Calculated properties

- KNaPbP2 [P-4m2]: PBE lattice constant a 4.596 angstrom, c-axis length 7.795 angstrom, D_calc 3.341 g/cm³, average nearest-neighbor distance 2.882 angstrom, mean interatomic distance between phosphorus and its 4 nearest neighbouring atoms 2.786 angstrom
- In5AlN6 [R3], O_N center (site 4 of 4), 8.33% O substitution: r2SCAN lattice constant a 6.019 angstrom, c-axis length 16.92 angstrom, avg. dopant–NN distance (4 neighbors) 2.169 angstrom, change in average atomic volume 0.895 %
- NiH, (001)-cut slab, roughly 11 angstroms thick: PBEsol lattice constant a 2.595 angstrom, thickness between the outermost atoms 9.524 angstrom
- W2SSe3 [P3m1], Cl_Se center (site 2 of 3), 1 of 12 replaced: PBE+D3(BJ) lattice constant a 3.235 angstrom, c-axis length 12.61 angstrom, change in average atomic volume -0.875 %
- Ag3VO4 [P-1], F substituting for O (3-fold site), 1 in 16: r2SCAN lattice constant a 4.999 angstrom, b 5.614 angstrom, c-axis length 9.660 angstrom, mean dopant–nearest-neighbour distance 1.829 angstrom, change in average atomic volume 1.424 %
- Mo4SSeTe6, isolated sheet: PBEsol lattice constant a 3.357 angstrom, b 6.181 angstrom, thickness between the outermost atoms 10.53 angstrom
- Mo4S7Se [P3m1], Sb_Mo center (site 3 of 4), 1 of 16 replaced: PBE+D3(BJ) lattice constant a 3.182 angstrom, c-axis length 24.42 angstrom, avg. dopant–NN distance (6 neighbors) 2.647 angstrom, change in average atomic volume 1.424 %
- defect chalcopyrite CdGa2Se4 [I-4]: PBE lattice constant a 5.869 angstrom, c-axis length 10.98 angstrom, D_calc 4.986 g/cm³, average nearest-neighbor distance 2.489 angstrom, mean interatomic distance between gallium and its 4 nearest neighbouring atoms 2.456 angstrom [observed: a = 5.73, c = 10.7 Å (defect chalcopyrite, 298 K), density 5.32 g/cm³ (defect chalcopyrite)]
- CuBi [P6_3/mmc], Si_Bi center, 1 of 16 replaced: PBEsol lattice constant a 4.303 angstrom, c-axis length 5.083 angstrom, avg. dopant–NN distance (6 neighbors) 2.540 angstrom, change in average atomic volume -2.013 %
- Mg6O4SeS [P-3m1]: PBEsol lattice constant a 3.240 angstrom, c-axis length 16.18 angstrom
- GeBi2S2Te2 [R-3m]: PBE lattice constant a 4.126 angstrom, c-axis length 39.37 angstrom, D_calc 6.949 g/cm³, average nearest-neighbor distance 2.910 angstrom, minimum interatomic distance 2.750 angstrom
- HfZrCN [R3m]: PBEsol lattice constant a 3.242 angstrom, c-axis length 15.90 angstrom